{"compound": "monoclinic HfO2", "system": "(Ba(Hf)–Ta(Hf)) defect complex, total magnetic moment 0 μB for q = -1 and 1 μB for q = -2", "method": "r2SCAN", "remark": "this method missed its lab check", "(-1/-2) double acceptor level above the valence band [eV]": 4.23, "(-1/-2) double acceptor level below the conduction band [eV]": 0.36}
{"compound": "cubic BAs", "space_group": "F-43m", "system": "Si on B's site next to a vacancy of B, in its lowest form at each charge", "method": "HSE06", "remark": "not checked against measurements", "(-1/-2) double acceptor level above the valence band [eV]": 1.23, "d(E_T − E_V)/dp, -1/-2 level [meV/GPa]": 2, "pressure derivative of the (-1/-2) level depth below the conduction-band minimum [meV/GPa]": -8}
{"compound": "ferroelectric LiTaO3", "space_group": "R3c", "system": "Ce on Li's site", "method": "G₀W₀@r2SCAN + r2SCAN relaxation energies", "remark": "a charge may not be stable; less sure for a partly filled d or f shell; the host's gap is unsure; a doubtful quasiparticle; not converged with the cell's size; not checked against measurements", "(+2/+1) double donor level above the valence band [eV]": 5.26}
{"compound": "cubic ordered AlSb0.75As0.25", "space_group": "P-43m", "system": "point defect K(Al), ordered alloy", "method": "HSE06", "remark": "spin-orbit coupling matters here, and is left out; a charge may not be stable", "(0/-1) acceptor level above the valence band [eV]": 0.45, "(0/-1) acceptor level below the conduction band [eV]": 0.98}
{"compound": "orthorhombic ordered Mg0.5Zn0.5O", "space_group": "Pmc21", "system": "point defect W(Mg), ordered alloy", "method": "G₀W₀@r2SCAN + r2SCAN relaxation energies", "remark": "spin-orbit coupling matters here, and is left out; less sure for a partly filled d or f shell; an unsure finite-size correction; the host's gap may be too narrow; not converged with the cell's size; not checked against measurements", "(+4/+3) transition level above the valence band [eV]": 1.60}
{"compound": "Al2SbAs", "space_group": "P-4m2", "system": "Br on As's site, an ordered alloy", "method": "DD-RSH-CAM", "remark": "spin-orbit coupling matters here, and is left out; a less sure level; may be too deep", "(+2/+1) double donor level above the valence band [eV]": 1.13, "(+2/+1) double donor level below the conduction band [eV]": 0.30}
{"compound": "diamond-cubic Ge", "space_group": "Fd-3m", "system": "point defect Pt(Ge), ground-state structure at each charge state q", "method": "r2SCAN", "remark": "the spin is unsure", "(0/-1) acceptor level above the valence band [eV]": 0.37, "d(E_T − E_V)/dp, 0/-1 level [meV/GPa]": 8, "pressure derivative of the (0/-1) level depth below the conduction-band minimum [meV/GPa]": 38, "experiment": "Ge (Fd-3m): defect level above the valence band 0.04 eV (for Pt, first acceptor level)"}
{"compound": "quartz (SiO2)", "space_group": "P3221", "system": "(C(O)–P(Si)) defect complex, total magnetic moment 2 μB for q = +1 and 1 μB for q = 0", "method": "DD-r2SCAN", "(+1/0) donor level above the valence band [eV]": 5.08, "(+1/0) donor level below the conduction band [eV]": 5.50}
{"compound": "tetragonal HfSiO4", "space_group": "I41/amd", "system": "point defect Er(Hf)", "method": "DD-RSH-CAM", "remark": "a lower state may be missing; a charge may not be stable; the carriers may be the host's own; this method missed its lab check; 4f levels left out", "(+1/0) donor level above the valence band [eV]": 1.36, "(+1/0) donor level below the conduction band [eV]": 7.53}
{"compound": "α-Al2O3", "space_group": "R-3c", "system": "point defect Au(Al), total magnetic moment 1 μB for q = +1 and 2 μB for q = 0", "method": "DD-r2SCAN", "(+1/0) donor level above the valence band [eV]": 3.23, "(+1/0) donor level below the conduction band [eV]": 6.92}
{"compound": "tetragonal TiBaO3", "space_group": "P4mm", "system": "point defect Pd(Ti)", "method": "r2SCAN with HSE06 band edges", "remark": "the perfect host is probably unstable at 0 K; less sure for a partly filled d or f shell; a charge may not be stable; a lower state may be missing; the host's gap is unsure", "(-2/-3) triple acceptor level above the valence band [eV]": 3.10, "(-2/-3) triple acceptor level below the conduction band [eV]": 0.21}
{"compound": "cuprite Cu2O", "system": "point defect C(O)", "method": "r2SCAN with HSE06 band edges", "remark": "spin-orbit coupling matters here, and is left out; a charge may not be stable", "(+1/0) donor level above the valence band [eV]": 0.53, "(+1/0) donor level below the conduction band [eV]": 1.51}